With LDA, we obtain for an isolated sheet of PS3Sn (R-3, rhombohedral) (number of layers: 1) an electron affinity (EA) of 4.41 eV.
Calculations on the NbO4W (110) surface (I41md, tetragonal) (9.8 Å thick film) with HSE06 (remark: doubtful) yield an electron affinity (EA) of 4.83 eV.
Calculations on O6Si2V (C2/c, monoclinic) with CHGNet 0.3.0 (machine-learned potential) yield a lowest zone-center optical phonon frequency (negative if imaginary) of 93.67 cm⁻¹.
Calculations on Au5Nb (P2/m, monoclinic) with HISS yield a N(E) within ~0.4 eV of E_F of 0.494 states/eV per atom.
Calculations on BaSe6Ta2 (C2/m, monoclinic) with HSE06 yield an E_f of -1.04 eV/atom.
Calculations on Nb substituting for Ta (Nb_{Ta}) in Al4Ir5Ta (P4/mmm, tetragonal) (1 out of 4) with r²SCAN+D3(BJ) yield a N(E) within ~0.4 eV of E_F of 0.187 states/eV per atom.
With HSE06, we obtain for S substituting for Cl (S_{Cl}) in BrCClN2Sr2 (Cm, monoclinic) (1 out of 6) a calculated largest eigenvalue gap in the neighborhood of the Fermi level of 3.329 eV, a calculated highest occupied to lowest unoccupied eigenvalue gap of 1.737 eV and a M_tot per cell of 1 Bohr magnetons.
With HSE06, we obtain for Fe substituting for Co (Fe_{Co}) (next to 6 Co, 5 Ni and 1 Pd) in Co3Ni4Pd (Pm, monoclinic) (1 out of 12) (remark: doubtful: the cells may be in different spin or electronic states, so their differences needn't come from the stated change) a N(E) within ~0.4 eV of E_F of 0.239 states/eV per atom, a degree of spin polarisation around E_F of -8.62 %, a M_tot per cell of 38.17 Bohr magnetons and a highest spin moment of any atom of 3.316 Bohr magnetons.
With r2SCAN, we obtain for C2HfTa2 (Immm, orthorhombic) a N(E) within ~0.4 eV of E_F of 0.296 states/eV per atom.
Calculations on the (010) surface of KNaC2 (Pnma) (13.6 Å film) with N12-SX yield a calculated lowest direct bandgap of 4.419 eV.
Calculations on N substituting for O (2-fold site) in NiV2O6 (Amm2) (16.7% N) with PBEsol yield a M_tot per cell of 3 Bohr magnetons and a highest spin moment of any atom of 1.621 Bohr magnetons.
With HSE06, we obtain for Zr8Ga4BC3 (R-3m) a calculated E_g of 0.00 eV.